First-principles data

Xe (xenon) (space group Fm-3m) by LAK => median of the energy distribution of optical transitions 10.57 eV